r²SCAN+rVV10 on rescaled r²SCAN geometries predicts that S trapped at a vacancy of C in orthorhombic Mo2C (dimolybdenum carbide) (space group No. 60) (remark: not checked against measurements; the lowest interstitial has a host atom off its site, which may take a high barrier to reach; in the undisturbed crystal it would dissolve less, bind to vacancies more strongly and perhaps move faster) has a common logarithm of the vacancy content per matrix atom that puts half of the S in S–vacancy complexes at 100 °C of -27.6, a common logarithm of the vacancy content per matrix atom that puts half of the S in S–vacancy complexes at 400 °C of -15.2 and a common logarithm of the vacancy content per matrix atom that puts half of the S in S–vacancy complexes at 800 °C of -9.4.